Computed values

Formula & System & Method & Remark & Result \\
\hline
bare β-Si3N4(0001) & surface Si atom (bonded to 3 N, and to O of the adsorbate; 0.3 Å below the adsorbate-free surface's top heavy atom) beside intact adsorbed dicobalt hexacarbonyl tert-butylacetylene, coverage 0.67 per nm² & r2SCAN ΔSCF on r2SCAN+rVV10 geometries & its lab check passed, but had no case like this; the surface is metastable, as it has a lower form; partly dissociated, with a bond stretched by over 18%; at best metastable, as a reacted form is lower; a bond of the surface opens & Si 2p3/2 binding energy (referenced to the vacuum level of the adsorbate-free surface, calibrated to one measured line) 107.55 eV; Si 2p3/2 core-level shift with respect to the substrate line 0.74 eV; ΔBE_initial(Si 2p3/2) vs. substrate peak 0.73 eV; screening component of the substrate-referenced silicon 2p3/2 binding-energy shift 0.01 eV \\
Si$_{0.5}$Ge$_{0.5}$(100) with Si–OH and Ge–H on every dimer, alternating sides along the dimer row & surface Si atom (bonded to O, Si and 2 Ge, and to N of the adsorbate; 1.1 Å below the adsorbate-free surface's top heavy atom) beside intact adsorbed Hf(NMe2)4, adsorption density 0.82 nm⁻² & r2SCAN ΔSCF on r2SCAN+rVV10 geometries & its lab check passed, but had no case like this; one random arrangement of the alloy; at best metastable, as a reacted form is lower & Si 2p3/2 binding energy (referenced to the vacuum level of the adsorbate-free surface, calibrated to one measured line) 105.05 eV; Si 2p3/2 core-level shift with respect to the substrate line 1.42 eV; ΔBE_initial(Si 2p3/2) vs. substrate peak 1.17 eV; screening component of the substrate-referenced silicon 2p3/2 binding-energy shift 0.25 eV \\
amorphous InGaZnO$_{4}$ with a surface OH density of 6.9 nm⁻² & Si atom (in Cl2HOSi; bonded to O and 2 Cl, and to O of the surface) of the adsorbed product of the step O-SiCl3* + H2O → O-SiCl2(OH)* + HCl (earlier: SiCl4 binds at O-H and loses Cl as HCl), adsorption density 0.86 nm⁻² & r2SCAN ΔSCF on r2SCAN+rVV10 geometries & its lab check passed, but had no case like this; one small patch, and a learned potential made the glass; the surface is metastable, as it has a lower form; the product may have lower forms & Si 2p3/2 binding energy (referenced to the vacuum level of the adsorbate-free surface, calibrated to one measured line) 107.58 eV \\
Si(111), with one H on each top Si atom & surface Si atom (bonded to H and 3 Si; 0.8 Å below the adsorbate-free surface's top heavy atom) beside reacted Br2 (split into 2 × Br (on Si)), coverage 0.87 per nm² & r2SCAN ΔSCF on r2SCAN+rVV10 geometries & its lab check passed, but had no case like this; other products may be lower & Si 2p3/2 binding energy (referenced to the vacuum level of the adsorbate-free surface, calibrated to one measured line) 103.98 eV; Si 2p3/2 core-level shift with respect to the substrate line -0.01 eV; ΔBE_initial(Si 2p3/2) vs. substrate peak -0.19 eV; screening component of the substrate-referenced silicon 2p3/2 binding-energy shift 0.18 eV \\
dehydrated amorphous SiO$_{2}$ with strained, exposed Si sites and 1.4 free OH/nm² & surface Si atom (bonded to 4 O, and to Co of the adsorbate; 1.5 Å below the adsorbate-free surface's top heavy atom) beside intact adsorbed CoCp(CO)2, adsorption density 0.69 nm⁻² & r2SCAN ΔSCF on r2SCAN+rVV10 geometries & its lab check passed, but had no case like this; one small patch, and a learned potential made the glass; the surface is metastable, as it has a lower form; at best metastable, as a reacted form is lower & Si 2p3/2 binding energy (referenced to the vacuum level of the adsorbate-free surface, calibrated to one measured line) 108.89 eV; Si 2p3/2 core-level shift with respect to the substrate line 0.08 eV; ΔBE_initial(Si 2p3/2) vs. substrate peak 0.90 eV; screening component of the substrate-referenced silicon 2p3/2 binding-energy shift -0.82 eV \\
bare Cu(100) & Si atom (in Cl5Si2; bonded to 3 Cl and Si) of reacted Si2Cl6 (split into Cl5Si2 (on Cu) and Cl (on Cu)), coverage 0.99 per nm² & RPBE ΔSCF on r2SCAN+rVV10 geometries & its lab check passed, but had no case like this; other products may be lower & Si 2p3/2 binding energy (referenced to the Fermi level, calibrated to one measured line) 102.10 eV \\
CoSi$_{2}$(111) (bare, Si-Co-Si termination) & surface Si atom (bonded to 3 Co and 2 Si, and to N of the adsorbate; 0.1 Å above the adsorbate-free surface's top heavy atom) beside intact adsorbed Al(NMe2)3, adsorption density 0.91 nm⁻² & r2SCAN ΔSCF on r2SCAN+rVV10 geometries & its lab check passed, but had no case like this & Si 2p3/2 binding energy (referenced to the Fermi level, calibrated to one measured line) 99.46 eV; Si 2p3/2 core-level shift with respect to the substrate line 0.07 eV; ΔBE_initial(Si 2p3/2) vs. substrate peak 0.09 eV; screening component of the substrate-referenced silicon 2p3/2 binding-energy shift -0.02 eV \\
distorted, bare (100) slab of cubic TaN & Si atom (bonded to 2 H and 2 I, and to N of the surface) of intact adsorbed SiH2I2, adsorption density 0.65 nm⁻² & RPBE ΔSCF on r2SCAN+rVV10 geometries & its lab check passed, but had no case like this; the thin slab distorts; the surface is metastable, as it has a lower form; the slab is probably too thin, so it may be 0.4 eV off; at best metastable, as a reacted form is lower & Si 2p3/2 binding energy (referenced to the Fermi level, calibrated to one measured line) 101.72 eV \\